First-principles data

* reaction Ru(chd)(CO)3* → Ru(chd)(CO)2* + CO* on Ru(10-15) precovered with 1.2 chd per nm², 1.69 nm² cell, chd: 1,3-cyclohexadiene: r2SCAN+rVV10//rev-vdW-DF2 (remark: the same calculation in rev-vdW-DF2 missed its lab check on clean surfaces' barriers) energy of the transition state relative to the gas-phase reactant -4.46 eV, energy of the transition state less that on the clean surface, both relative to the gas 0.22 eV
* the reaction H2O* → OH* + H* on Mo(110) precovered with 1.8 CH2CHCHCH2 per nm², 1.12 nm² cell: optB88-vdW//rev-vdW-DF2 (remark: the same calculation in rev-vdW-DF2 missed its lab check on clean surfaces' barriers; the layer has a lower arrangement that the search missed; any barrier to entering the layer is left out) energy of the transition state relative to the gas-phase reactant -0.24 eV
* the reaction (CH3)2NNH2* → CH3N(CH2)NH2* + H* on Rh(111) precovered with 1.9 (Cp) per nm², 1.57 nm² cell: rev-vdW-DF2 (remark: this method missed its lab check on clean surfaces' barriers; any barrier to entering the layer is left out) energy of the transition state relative to the gas-phase reactant -0.53 eV